First-principles data

Task: estimate the LDA result for ordered Al<sub>0.5</sub>In<sub>0.25</sub>Ga<sub>0.25</sub> in P4/mmm, No. 123.
Answer: calculated E<sub>g</sub> 0.0 eV

Task: estimate the HSE06 result for ordered In<sub>0.5</sub>Al<sub>0.5</sub>Sb in P-4m2, No. 115 (+1% biaxial strain parallel to (001)).
Answer: calculated E<sub>g</sub> 1.1 eV

Q: What does HSE06 give for AlBiSe2 in C2/c (on the lattice of AlBiS2)?
A: The calculated E<sub>g</sub> is 0.0 eV.

Task: estimate the BEEF-vdW result for Au1 La2 in Pnnm, No. 58 (same cell size and shape as La<sub>2</sub>Ir).
Answer: calculated E<sub>g</sub> 0.0 eV

Task: estimate the GGA-PBEsol result for Cu1 Ga3 Sb2 Te2 in P-4m2, No. 115 (same cell size and shape as CuGa<sub>3</sub>As<sub>2</sub>Te<sub>2</sub>).
Answer: calculated E<sub>g</sub> 0.2 eV

Q: What does r²SCAN give for Ba8Si3GeO16 in Pm?
A: The calculated E<sub>g</sub> is 5.3 eV.

Q: What does HSE06 give for Co1 Nb1 Ni1 Si2 in I-4m2, No. 119?
A: The calculated E<sub>g</sub> is 0.0 eV.

Task: estimate the B1WC result for MgSn2S3 in Immm (on the lattice of MgPb2S3).
Answer: calculated E<sub>g</sub> 0.7 eV

Task: estimate the r²SCAN result for Al3 Ni2 Ti1 in P4/mmm, No. 123.
Answer: calculated E<sub>g</sub> 0.0 eV

Task: estimate the HISS result for In6 Nb1 Sc4 Ti1 in I4/mmm, No. 139.
Answer: calculated E<sub>g</sub> 0.0 eV

Q: What does HSE12s give for Al4 Ca1 Rh1 Si2 in P4/mmm, No. 123?
A: The calculated E<sub>g</sub> is 0.0 eV.

Task: estimate the HSE06 result for Br1 Cs2 F5 K1 Mo1 in I4mm, No. 107 (biaxially strained by +3% in the (001) plane, cell otherwise fixed).
Answer: calculated E<sub>g</sub> 3.6 eV

Q: What does GGA-PBEsol give for Ga1 Li1 S4 Zn2 in I-42m, No. 121?
A: The calculated E<sub>g</sub> is 2.5 eV.

Task: estimate the BLYP result for K4Pd2S5O in Cm.
Answer: calculated E<sub>g</sub> 0.6 eV

Experiment gives unstrained LiInSe2 (Pna21) a band gap of 2.86 eV.
Task: estimate the LDA result for LiInSe2 in P-4m2 (on the lattice of LiGaSe2).
Answer: calculated E<sub>g</sub> 1.3 eV

Task: estimate the MS-B86bl result for cubic Laves phase NbCr<sub>2</sub> (uniaxial strain ∥ [001]: -0.8%).
Answer: calculated E<sub>g</sub> 0.0 eV